Simulation summary

At the PBEsol level, tetragonal UOSe (space group P4/nmm, no. 129) (remark: doubtful) shows a density of states within about 0.4 eV of the Fermi level of 1.735 states/eV per atom and a spin polarisation near the Fermi level of 92.65 %. According to AM05, Hf_{Ta} in cubic MgTaRu2 (space group Fm-3m, no. 225) (25% Hf substitution) (remark: doubtful: differences from other cells or methods may come from unequal k-meshes, smearings or other settings) has a density of states within about 0.4 eV of the Fermi level of 0.811 states/eV per atom. At the HSE06 level, trigonal Y9In3N2 (space group P-3m1, no. 164) shows a density of states within about 0.4 eV of the Fermi level of 0.627 states/eV per atom. At the HSE06 level, neutral V_{Rh} in trigonal CaRh2O6 (space group P-31m, no. 162) (calculated in a cell of 27 atoms) shows a density of states within about 0.4 eV of the Fermi level of 0.019 states/eV per atom, a net spin moment of the cell of 15 μB and a largest spin moment on one atom of 1.195 μB. According to PBEsol, monoclinic CaZn3Ge2 (space group C2/m, no. 12) has a density of states within about 0.4 eV of the Fermi level of 0.247 states/eV per atom, a shear modulus (Hill average) of 17.76 GPa, a Young's modulus (Hill average) of 48.73 GPa, a Poisson's ratio (Hill average) of 0.372, a longitudinal speed of sound in a polycrystal of 3.876 km/s and a transverse speed of sound in a polycrystal of 1.752 km/s. At the r2SCAN level, Mg_{Bi} (site 2 of 4) in tetragonal SrLa2Bi9 (space group P4/mmm, no. 123) (on 1 of 18 sublattice sites) shows a density of states within about 0.4 eV of the Fermi level of 0.494 states/eV per atom. At the BEEF-vdW level, tetragonal SrY3Zn4 (space group P4/mmm, no. 123) shows a density of states within about 0.4 eV of the Fermi level of 0.834 states/eV per atom. According to HISS, Hf_{Nb} in tetragonal Nb4N5 (space group I4/m, no. 87) (6.25% Hf substitution) has a density of states within about 0.4 eV of the Fermi level of 0.137 states/eV per atom. According to LDA, orthorhombic Zr5In3 (space group Cmmm, no. 65) has a density of states within about 0.4 eV of the Fermi level of 0.986 states/eV per atom. At the r2SCAN level, neutral Pt_{Mo} in tetragonal Mo2RhPt (space group P4/mmm, no. 123) (calculated in a cell of 32 atoms) shows a density of states within about 0.4 eV of the Fermi level of 0.737 states/eV per atom. At the r2SCAN level, Ta_{Ti} (next to 6 Ga, 2 Ti and 4 Zn) in monoclinic Ti5Zn2Ga5 (space group C2/m, no. 12) (10% Ta substitution) shows a density of states within about 0.4 eV of the Fermi level of 0.526 states/eV per atom. At the MS-B86bl level, Mo_{Hf} (next to 6 N) in tetragonal Hf2Nb2CN3 (space group P4/mmm, no. 123) (on 1 of 8 sublattice sites) shows a density of states within about 0.4 eV of the Fermi level of 0.344 states/eV per atom. At the r2SCAN level, a neutral Bi vacancy in YAuBi2 (space group P4/mmm) (32-atom cell) shows a density of states within about 0.4 eV of the Fermi level of 0.429 states/eV per atom. At the r2SCAN level, Bi_{Co} in trigonal CoS (space group P-3m1, no. 164) (on 1 of 18 sublattice sites) shows a density of states within about 0.4 eV of the Fermi level of 0.592 states/eV per atom, a spin polarisation near the Fermi level of 13.02 % and a largest spin moment on one atom of 2.067 μB. At the r2SCAN level, orthorhombic Fe5Al2Si (space group Fmmm, no. 69) shows a density of states within about 0.4 eV of the Fermi level of 0.528 states/eV per atom and a largest spin moment on one atom of 2.469 μB. At the SG4 level, neutral Ti_{Al} in hexagonal Ti2Al (space group P-62m, no. 189) (calculated in a cell of 36 atoms) shows a density of states within about 0.4 eV of the Fermi level of 0.871 states/eV per atom. According to r2SCAN, Cu3BiSe4 (space group Pmm2) has a density of states within about 0.4 eV of the Fermi level of 0.600 states/eV per atom. According to optB86b-vdW, Te_{Ir} in tetragonal Ba2IrO4 (space group I4/mmm, no. 139) (on 1 of 5 sublattice sites) has a density of states within about 0.4 eV of the Fermi level of 0.389 states/eV per atom. According to HSE06, neutral V_{Rh} (14-fold site) in rhombohedral Ti3Rh4Au (space group R-3m, no. 166) (calculated in a cell of 32 atoms) has a density of states within about 0.4 eV of the Fermi level of 0.394 states/eV per atom. According to r2SCAN, neutral V_{Cu} in cubic Ta3Cu (space group Pm-3n, no. 223) (calculated in a cell of 32 atoms) has a density of states within about 0.4 eV of the Fermi level of 1.093 states/eV per atom. According to r2SCAN-L, orthorhombic W2SiC (space group Pmm2, no. 25) (remark: doubtful: it relaxed to a cell whose proportions differ from the given one's by over 8%) has a density of states within about 0.4 eV of the Fermi level of 0.436 states/eV per atom. At the LDA level, rhombohedral Y8GaSb3Te4 (space group R-3m, no. 166) shows a density of states within about 0.4 eV of the Fermi level of 0.321 states/eV per atom. According to PBEsol, neutral V_{Nb} in tetragonal TaNb2Co9 (space group P4/mmm, no. 123) (calculated in a cell of 48 atoms) has a density of states within about 0.4 eV of the Fermi level of 1.190 states/eV per atom, a spin polarisation near the Fermi level of -14.79 %, a net spin moment of the cell of 10.04 μB and a largest spin moment on one atom of 0.830 μB. At the HSE06 level, neutral V_{Cu} (5-fold site) in tetragonal Ca2Cu3NiAs4 (space group P-4m2, no. 115) (calculated in a cell of 30 atoms) shows a density of states within about 0.4 eV of the Fermi level of 0.311 states/eV per atom.